Nb2C (Pnma) | DFT-r2SCAN | DOS at the Fermi level 0.20 per eV per atom
Ta₆Ru₅Pt (Immm, No. 71) | DFT-r2SCAN | real part of the dielectric function at 633 nm 10 | ε″(633 nm) 25
La2InGaO6 (P21/c) | DFT-r2SCAN | elastic tensor component C46 7.2 GPa
tetragonal Nb₅Ge₃ | DFT-r2SCAN | avg. Bader charge (Nb) 0.73 e | avg. Bader charge (Ge) -1.22 e
Ti4NbMn5 (P4/mmm) | DFT-r2SCAN | volume-normalised absorption cross-section of a small spherical particle in water over 400–700 nm 9.9 μm²/μm³ | volume-normalised absorption cross-section of a small spherical particle in water over 700–1350 nm 5.2 μm²/μm³
RbPaSeS₂ (P4/mmm, No. 123) | r2SCAN+rVV10 | density-of-states mass of conduction electrons 7.9 m₀ | conduction-band effective DOS at room temperature 5.5e+20 cm^-3 | CB1–CB2 separation 0.00 eV | hole effective mass 0.57 m₀ | valence-band density-of-states effective mass 1.9 m₀ | effective valence band density of states (300 K) 6.4e+19 cm^-3
SrMg₂VF₈ (Cmmm, No. 65) | DFT-HSE06 | calculated minimum direct band gap 3.81 eV
CaLaPtGa (Amm2, No. 38) | DFT-r2SCAN | N(EF) with SOC 0.74 per eV per atom